Formula  Case  Functional  Result
gaseous TaMe2⁺  triplet, cation of: dimethyltantalum  ωB97X-D3(BJ)  Ta-C distance (center to ligand) 2.068 Å; C-Ta-C angle 113 degrees
gaseous Ta(CF3)Cl4⁻  doublet, anion of: tetrachloro(trifluoromethyl)tantalum  ωB97X-D3(BJ)  Ta-C distance 2.290 Å; shortest Ta-Cl distance (center to ligand) 2.317 Å; longest Ta-Cl distance (center to ligand) 2.422 Å; smallest C-Ta-Cl angle 84 degrees; largest C-Ta-Cl angle 174 degrees; smallest Cl-Ta-Cl angle 91 degrees
gas-phase formation of Ta(C2H5)Br4 and Zn(C2H5)Br from TaBr5 and Zn(C2H5)2 via ligand exchange  -  ωB97X-D3(BJ)  Ta-C distance (new bond in the first product) 2.14 Å; Ta-C Mayer bond order (new bond in the first product) 1.08; Hirshfeld charge on the Ta in the first product 0.53 e; Zn-Br distance (new bond in the second product) 2.24 Å; Zn-Br Mayer bond order (new bond in the second product) 1.04; Hirshfeld charge on the Zn in the second product 0.48 e
gaseous Ta(vinyl)F4⁻  doublet, anion of: tetrafluoro(vinyl)tantalum  ωB97X-D3(BJ)  Ta-C distance (center to ligand) 2.043 Å; shortest Ta-F distance (center to ligand) 1.911 Å; longest Ta-F distance (center to ligand) 1.975 Å; smallest C-Ta-F angle 102 degrees; largest C-Ta-F angle 105 degrees; smallest F-Ta-F angle 86 degrees